Li6SrON2 [R3m] by DD-r2SCANH with spin-orbit coupling => minimum direct energy gap less the fundamental gap with the dielectric-dependent hybrid DD-r²SCANH 0.71 eV
monoclinic Na₂TiS₃ (sodium titanium sulfide) [C2/m, monoclinic] by DD-r2SCANH => minimum direct energy gap less the fundamental gap with the dielectric-dependent hybrid DD-r²SCANH 0.23 eV
monoclinic BaSrAl₈Te₁₄ (barium strontium aluminum telluride) [Pm, monoclinic] by DD-r2SCANH with spin-orbit coupling => minimum direct energy gap less the fundamental gap with the dielectric-dependent hybrid DD-r²SCANH 0.02 eV
double perovskite YBa₂SbO₆ by DD-r2SCANH with spin-orbit coupling => minimum direct energy gap less the fundamental gap with the dielectric-dependent hybrid DD-r²SCANH 0.00 eV
BeSO4 [I-4] by DD-r2SCANH => minimum direct energy gap less the fundamental gap with the dielectric-dependent hybrid DD-r²SCANH 0.22 eV
RaBa2Br6 [I4/mmm] by DD-r2SCANH with spin-orbit coupling => minimum direct energy gap less the fundamental gap with the dielectric-dependent hybrid DD-r²SCANH 0.03 eV
orthorhombic AlP₂O₅N [F222, orthorhombic] by DD-r2SCANH => minimum direct energy gap less the fundamental gap with the dielectric-dependent hybrid DD-r²SCANH 0.05 eV
orthorhombic RbCuZrS₃ (rubidium copper zirconium sulfide) [Cmcm, orthorhombic] by DD-r2SCANH with spin-orbit coupling => minimum direct energy gap less the fundamental gap with the dielectric-dependent hybrid DD-r²SCANH 0.00 eV
rhombohedral KYSe₂ (potassium yttrium selenide) [R-3m, rhombohedral] by DD-r2SCANH with spin-orbit coupling => minimum direct energy gap less the fundamental gap with the dielectric-dependent hybrid DD-r²SCANH 0.96 eV
tetragonal AgBS₂ [I-42d, tetragonal] by DD-r2SCANH with spin-orbit coupling => minimum direct energy gap less the fundamental gap with the dielectric-dependent hybrid DD-r²SCANH 0.15 eV
orthorhombic thallium niobate [Ima2, orthorhombic] by DD-r2SCANH with spin-orbit coupling => minimum direct energy gap less the fundamental gap with the dielectric-dependent hybrid DD-r²SCANH 0.80 eV
trigonal BaCaMo₂O₈ (barium calcium molybdenum oxide) [P-3m1, trigonal] by DD-r2SCANH with spin-orbit coupling => minimum direct energy gap less the fundamental gap with the dielectric-dependent hybrid DD-r²SCANH 0.02 eV
tetragonal LaNa₅P₈O₂₄ [P422, tetragonal] by DD-r2SCANH with spin-orbit coupling => minimum direct energy gap less the fundamental gap with the dielectric-dependent hybrid DD-r²SCANH 0.00 eV
PbFCl-type lanthanum fluoride selenide by DD-r2SCANH with spin-orbit coupling => minimum direct energy gap less the fundamental gap with the dielectric-dependent hybrid DD-r²SCANH 0.00 eV
monoclinic KBiF₄ (potassium bismuth fluoride) [P2₁, monoclinic] by DD-r2SCANH with spin-orbit coupling => minimum direct energy gap less the fundamental gap with the dielectric-dependent hybrid DD-r²SCANH 0.31 eV
orthorhombic potassium octahydrotriborate [Cmcm, orthorhombic] by DD-r2SCANH => minimum direct energy gap less the fundamental gap with the dielectric-dependent hybrid DD-r²SCANH 0.15 eV
orthorhombic Li₂SrH₄ (lithium strontium hydride) [Cmmm, orthorhombic] by DD-r2SCANH with spin-orbit coupling => minimum direct energy gap less the fundamental gap with the dielectric-dependent hybrid DD-r²SCANH 0.54 eV
grumiplucite (HgBi₂S₄) by DD-r2SCANH with spin-orbit coupling => minimum direct energy gap less the fundamental gap with the dielectric-dependent hybrid DD-r²SCANH 0.00 eV
hexagonal LiAg₃Bi₂O₆ (lithium silver bismuth oxide) [P6₃22, hexagonal] by DD-r2SCANH with spin-orbit coupling => minimum direct energy gap less the fundamental gap with the dielectric-dependent hybrid DD-r²SCANH 0.07 eV
monoclinic Bi₂Sr₂O₃S₂ [C2, monoclinic] by DD-r2SCANH with spin-orbit coupling => minimum direct energy gap less the fundamental gap with the dielectric-dependent hybrid DD-r²SCANH 0.10 eV
trigonal Ba₂MgF₆ (barium magnesium fluoride) [P-3m1, trigonal] by DD-r2SCANH with spin-orbit coupling => minimum direct energy gap less the fundamental gap with the dielectric-dependent hybrid DD-r²SCANH 0.30 eV
Na3AuO2 [P42/mnm] by DD-r2SCANH with spin-orbit coupling => minimum direct energy gap less the fundamental gap with the dielectric-dependent hybrid DD-r²SCANH 0.00 eV
orthorhombic K₂AgBi intermetallic [Cmcm, orthorhombic] by DD-r2SCANH with spin-orbit coupling => minimum direct energy gap less the fundamental gap with the dielectric-dependent hybrid DD-r²SCANH 0.17 eV
LuYCl6 [R3] by DD-r2SCANH with spin-orbit coupling => minimum direct energy gap less the fundamental gap with the dielectric-dependent hybrid DD-r²SCANH 0.18 eV